Calculated properties

HfSiSn2O8 in Immm, no. 71
functional: r2SCAN
remark: doubtful: it includes the strain energy of another functional's geometry
formation energy: -2.56 eV/atom

platinum disulphide in P-3m1, no. 164
functional: PET-OMat-S+D3(BJ) (machine-learned potential)
formation energy: -0.49 eV/atom
experimental value: formation enthalpy -108.8 kJ/mol

Au4LiNaK2S4 in Imm2, no. 44
functional: PBE
formation energy: -0.69 eV/atom

Zr4VTa3C4N4 in P3m1, no. 156
functional: PBE
remark: doubtful: it includes the strain energy of another functional's geometry
formation energy: -0.68 eV/atom

TaTiSi2 in Cmmm
functional: LDA
formation energy: -0.45 eV/atom

AlGa2P2Sb in P3m1, no. 156
functional: PW91
remark: doubtful: it includes the strain energy of another functional's geometry
formation energy: -0.29 eV/atom

In4K in I4/mmm, no. 139
functional: LDA
remark: doubtful: it includes the strain energy of another functional's geometry
formation energy: -0.15 eV/atom

MgGeP2 in I-42d
functional: PBE+D3(BJ)
remark: doubtful: it includes the strain energy of another functional's geometry
formation energy: -0.29 eV/atom

Ge3Sn in P-3m1, no. 164
functional: PBEsol
formation energy: 0.05 eV/atom

Au3Pt in C2/m, no. 12
functional: RPBE
remark: doubtful: it includes the strain energy of another functional's geometry
formation energy: 0.11 eV/atom

AlGa4As3PSb in Cm, no. 8
functional: SevenNet-l3i5 (machine-learned potential)
formation energy: -0.34 eV/atom

TaSiC2 in P6_3mc, no. 186
functional: PBE
formation energy: 0.07 eV/atom

ferroelectric lithium metatantalate
functional: SevenNet-l3i5+D3(BJ) (machine-learned potential)
formation energy: -2.76 eV/atom
experimental value: formation enthalpy -1419.2 kJ/mol, or -2.9418 eV/atom (hexagonal, 298 K)

Hg2Cd3SeTe4 in I-4m2, no. 119
functional: PET-OMAD-S+D3(BJ) (machine-learned potential)
formation energy: -0.21 eV/atom

Al3Ga3As4Sb2 in Cm
functional: r2SCAN
formation energy: -0.42 eV/atom

Cd3ZnMg2O6 in Cm, no. 8
functional: r2SCAN
formation energy: -1.76 eV/atom

ZnCdMgO3 in Cm, no. 8
functional: SevenNet-0+D3(BJ) (machine-learned potential)
formation energy: -1.73 eV/atom

Ge2Sb2S5 in P-3m1, no. 164
functional: r²SCAN+rVV10
formation energy: -0.27 eV/atom

BiSbSeTe2 in P21/m, sheet, 1 layer
functional: PBE+D3(BJ)
formation energy: -0.16 eV/atom

ZrHfN in Cmmm, no. 65
functional: PBEsol
formation energy: -1.36 eV/atom

MoNbB4 in Immm, no. 71
functional: PBEsol
formation energy: -0.57 eV/atom

PtPdGe in P-62m
functional: PBEsol
formation energy: -0.52 eV/atom

strontium iron arsenide in I4/mmm, no. 139
functional: r2SCAN
remark: doubtful: it includes the strain energy of another functional's geometry
formation energy: -0.42 eV/atom

TaLuS2Se2 in Pm, no. 6
functional: PBE
remark: doubtful: it includes the strain energy of another functional's geometry
formation energy: -1.27 eV/atom